DFT results

Compound	Symmetry	System	Theory	Remark	Result
pair of neutral Rb and In atoms in vacuum	-	lowest electronic state found, relative to the separated-atom limit	scalar-relativistic ωB97M-V	not checked against measurements	interaction potential at an internuclear distance of 0.7 Å 917.6 eV; interaction potential at an internuclear distance of 0.8 Å 559.0 eV; interaction potential at an internuclear distance of 0.9 Å 343.8 eV; interaction potential at an internuclear distance of 1 Å 218.4 eV; interaction potential at an internuclear distance of 1.1 Å 143.6 eV; interaction potential at an internuclear distance of 1.2 Å 97.11 eV
diamond-cubic Ge	Fd-3m, #227	Hf substitutional	r2SCAN meta-GGA	-	unpaired-spin count for q = 0 0.0; unpaired-spin count for q = -1 1; Hf local moment for q = -1 (PAW sphere) 0.30 μB
ZnO (space group P63mc) with 1.39% Zr occupancy of the Zn sites (5.9×10²⁰ Zr atoms per cm³)	-	periodically repeated neutral dopants, lattice constants fixed at the undoped r2SCAN values, no SOC	TASK on r²SCAN geometries	the same calculation in HSE06 missed its lab check	calculated bandgap shift upon doping, measured between the host-like band edges -0.057 eV
B in place of one Ru atom in the top plane of the Al/Ru-terminated RuAl(110) surface	-	B relaxes off the site	rev-vdW-DF2	-	height h of B above the top atoms of the bare surface -0.48 Å; B offset from the lattice site 1.31 Å; nearest-neighbor B–Ru distance 2.00 Å; nearest-neighbor B–Al distance 2.12 Å; QTAIM charge of B -0.71 e; max. host atom displacement 0.59 Å
amorphous In-Ga-Zn oxide (In:Ga:Zn = 2:1:3)	-	O atom (neighbours Zn at 1.95 Å (which has 4 O), Zn at 2.02 Å (4 O), In at 2.14 Å (5 O), In at 2.35 Å (5 O)), defect-free, quenched sample 2	LAK ΔSCF on r²SCAN geometries	not checked against measurements; a learned potential made the glass	ΔBE(O 1s) relative to the O mean in the defect-free film 0.36 eV
beta-Ga2O3	C2/m	Mn on Ga's site, on the 4i site with 6 O neighbours at a mean 2.00 Å	r²SCAN with HSE06 band edges	this method missed its lab check on levels	ZPL energy for hole capture by the 0 charge state 2.69 eV; E_rel (h⁺ capture at q = 0) 1.06 eV; avg. phonon energy (h⁺ capture at q = 0) 64 meV; Huang–Rhys factor S (lower bound, hole capture, q = 0) 16.5; ΔE_b (classical, nonradiative hole capture, q = 0) 0.62 eV; emission FWHM at 300 K for hole capture in charge state 0 0.67 eV
unsupported 2-cation-layer Hf0.5Zr0.5O2 (001) slab cleaved from the tetragonal P42/nmc phase	-	indexed on a 3.6 × 3.6 × 5.2 Å cell, Hf and Zr in alternate planes, in-plane lattice relaxed, with areas as cut, bare, held to its symmetry	LDA on r²SCAN+rVV10 geometries	not checked against measurements	energy of the uncleaved crystal above the bulk monoclinic phase (space group P21/c) 84.5 meV per cation
the gas-phase dissociative electron attachment e⁻ + BMe(OH)2 → BMe(OH)⁻ + OH	-	-	r²SCAN-D4//ωB97X-D3(BJ)	not checked against measurements	thermochemical threshold E_th(0 K) 6.11 eV
alpha-quartz SiO2	-	complex of a B substitutional on Si and an Al substitutional on Si, charge -1, spin 1/2, about C1 symmetry, nucleus: B with 4 O at 1.43 to 1.53 Å, part of the defect, 1.53 Å from the atom with the most spin	r²SCAN on HSE06 geometries	HSE06, which gave the structure, may spread the hole too far; in a test radical the isotropic part was over 25% off the all-electron value	a_iso(¹¹B) -18.3 MHz; dipolar hyperfine coupling T of ¹¹B (A∥ = a_iso + 2T) 2.73 MHz
amorphous mixed oxide of indium, gallium and zinc in the atomic proportions 1:1:2	-	In atom (bonded to 5 O; 2.95 Å from the defect) at interstitial H (charge -1; as H on metal; nearest metals Ga at 1.6 Å, Zn at 1.9 Å, Zn at 2.3 Å, In at 3.0 Å and Zn at 3.2 Å)	HSE06 on r²SCAN geometries	such values missed their lab check, which had only other elements; a learned potential made the glass; usually not the lowest form at this charge; includes a lasting rearrangement of the glass	nuclear quadrupole interaction constant C_Q(¹¹⁵In) -137 MHz
C	Fd-3m	Bi on C's site, charge +1	r2SCAN meta-GGA	-	off-centre shift of bismuth relative to the lattice site 0.00 Å
H-transfer step from adsorbed CH3CC to the Mo(321) surface, CH3CC* → CH2CC* + H*	-	-	r²SCAN+rVV10//rev-vdW-DF2	the same calculation in rev-vdW-DF2 missed its lab check	energy barrier for the surface reaction from the adsorbed initial state 0.44 eV
polar Pca2₁ phase of ZrO2 with 18.8 cat.% Ce	-	unstressed, disorder represented by a single Zr26Ce6O64 quasirandom cell	DFT-LDA	-	cell length a 5.248 Å; cell parameter b 5.102 Å; lattice parameter c 5.119 Å
layered Ruddlesden-Popper perovskite Ca2HfO4	-	Pbca phase, (001) film at a biaxial misfit strain of 0%	DFT-LDA	not checked against measurements	ΔE_strain relative to the unstrained structure 11.3 meV per formula unit; average in-plane stress σ_avg (> 0 for tension) 0.0 GPa
Ru(0001), with a quarter layer of O in hcp hollows (2×2)	-	Cl atom (bonded to 3 Ru of the surface) of reacted SiMe2Cl2 (split into C2H6ClSi (on O and Ru) and Cl (on Ru)), coverage 0.99 per nm²	PBEsol ΔSCF on r²SCAN+rVV10 geometries	not checked against measurements; other products may be lower	core-level Cl 2p3/2 binding-energy shift (relative to Cl bonded to Si in gaseous SiMe2Cl2, after adding the adsorbate-free surface's work function) -1.83 eV
adsorbate-free monoclinic HfO2(-111) surface	-	ordered monolayer of the thiol C11H24OS (R-SH → RS* + H*, R = 11-hydroxyundecyl, H* on a surface anion), areal density 2.29 nm⁻², 1-molecule supercell	r²SCAN+rVV10 on rev-vdW-DF2 geometries	not checked against measurements	per-molecule reaction energy ΔE_r (from the uncoated surface and gaseous reactant, ΔE_r < 0 favorable) -2.73 eV